Computed values

| Crystal | Space group | Case | Theory | Result |
|---|---|---|---|---|
| InZnPtRh | Pmmm, orthorhombic | - | PBEsol | density of states within about 0.2 eV of the Fermi level 0.262 states/eV per atom; mean Fermi velocity 6.388 10⁵ m/s; shear modulus (Hill average) 70.49 GPa; Young's modulus (Hill average) 187.6 GPa; Drude plasma energy (mean over directions) 5.086 eV; resistivity times mean free path, ρλ (mean over directions) 15.33 10⁻¹⁶ Ω m² |
| delta-Ni$_{3}$Nb | - | -1% uniaxial strain parallel to [010] | r²SCAN+rVV10 | density of states within about 0.2 eV of the Fermi level 0.611 states/eV per atom; energy relative to the unstrained cell 1.186 meV/atom; uniaxial stress, positive in tension -3.264 GPa |